First-principles data

Sn$_6$H$_{12}$N$_3$OP [R3m]
functional: rVV10
CBM effective mass: 0.97 m_e

C$_{27}$H$_{22}$N$_2$O [P-1], P = 2 GPa
functional: rVV10
CBM effective mass: 2.00 m_e

CsMg$_2$Cd$_2$As$_3$ [Pmmm]
functional: r2SCAN
CBM effective mass: 0.13 m_e

carbon dioxide [C2/c], P = 3 GPa
functional: r2SCAN
CBM effective mass: 0.68 m_e

ordered AlAs$_{0.75}$Sb$_{0.25}$ [R3m], ε_[0001] = +1%, uniaxial
functional: r2SCAN
CBM effective mass: 0.32 m_e

W$_2$MoSe$_4$Te$_2$ [P3m1], (0001) biaxial strain, ε = +0.75%
functional: SCAN
CBM effective mass: 0.41 m_e

ZnAc$_2$O$_4$ [I4/mmm]
functional: r2SCAN
CBM effective mass: 0.49 m_e

ordered AgZnAl$_{0.5}$Ga$_{0.5}$Se$_3$ [P1], ε_[010] = -3%, uniaxial
functional: HISS
CBM effective mass: 0.16 m_e